Computed values

GaSn₂TaO₈ (space group P2) by PBE-1/2 → difference between the minimum direct gap and the fundamental gap in PBE-1/2 0.00 eV